Task: estimate the r2SCAN result for Y2NiAu3Al4 (P-4m2).
Answer: reflectance dip wavelength 390 nm and dip reflectivity R<sub>dip</sub> 38 %

Q: What does r2SCAN give for Ti6NiTe2 (P-62m)?
A: The reflectance dip wavelength is 520 nm and the dip reflectivity R<sub>dip</sub> is 48 %.

Q: What does r2SCAN give for Al1 Fe1 Ni2 (I4/mmm, no. 139)?
A: The reflectance dip wavelength is 700 nm and the dip reflectivity R<sub>dip</sub> is 38 %.

Q: What does r²SCAN+rVV10 give for Sb1 Se8 Zr3 (R-3m, no. 166)?
A: The reflectance dip wavelength is 400 nm and the dip reflectivity R<sub>dip</sub> is 24 %.